Nb (Im-3m, #229), interstitial-interstitial H–O complex, supercell, N_sites = 108 by PBEsol on rescaled r2SCAN geometries (remark: not checked against measurements) => maximum binding energy among the configurations examined (attraction positive) 0.064 eV